Calculated properties

1. VIrSe₄ [C2/m]: rev-vdW-DF2 average of the 6 shortest interatomic distances from the Ir site 2.514 Å